{"formula": "MgAlSi2Te6", "sg": "P312", "xc": "DFT-r2SCAN", "mean atomic volume [A^3/atom]": 31.0}
{"formula": "CaSc7V7O28(SO4)", "sg": "Cm", "xc": "DFT-HSE06", "computed bandgap energy [eV]": 4.37}
{"formula": "tetragonal MoRe3Al2", "sg": "P4mm, tetragonal", "xc": "r²SCAN, from the Fermi surface", "average plasma frequency ωp [eV]": 4.21}
{"formula": "monoclinic KOH", "sg": "P2_1/c, monoclinic", "xc": "DFT-r2SCAN", "compression modulus [GPa]": 29}